HSE06 predicts that Fe5Ni4Si3 (space group Imm2) has a ΔEf of -0.3 eV/atom.
r2SCAN gives Zn₂SeTe (space group Cm, monoclinic) a ΔEf of -0.7 eV/atom.